Simulation summary

crystal & system & theory & remark & nuclear quadrupole interaction constant C_Q(¹¹⁵In) [MHz] \\
\hline
low-density amorphous structure of InGaZnO4 at 5.24 grams per cubic centimetre & In atom (bonded to 5 O; 3.73 Å from the defect) at an O vacancy (charge +2; the missing O was bonded to 1 In, 1 Ga and 1 Zn; nearest metals Ga at 2.1 Å, In at 2.4 Å, Zn at 2.4 Å, Zn at 2.8 Å and In at 3.2 Å) & LAK on r²SCAN geometries & such values missed their lab check, which had only other elements; a learned potential made the glass; the sign means little, as η is near 1 & 253 \\